{"formula": "interstitial Mg in amorphous Ru₇₀Ta₃₀", "case": "inserted into the largest voids, then relaxed, average over sites", "xc": "r2SCAN", "remark": "a learned potential made the glass", "QTAIM charge of Mg at the equilibrium position [e]": 1.57, "volume of the Bader basin of Mg at its resting site [Å³]": 5.0, "m_Mg at the local minimum [μB]": 0, "distance from Mg to its nearest neighbor at rest [angstrom]": 2.52}
{"formula": "substitutional Mg on the Ru site in amorphous Ru₈₀P₂₀", "case": "mean value over the sites sampled", "xc": "r2SCAN", "remark": "a learned potential made the glass", "net Bader charge of Mg [e]": 1.60, "Mg Bader volume [Å³]": 5.0, "atomic magnetic moment of Mg [μB]": 0, "nearest-neighbour distance from Mg [angstrom]": 2.56}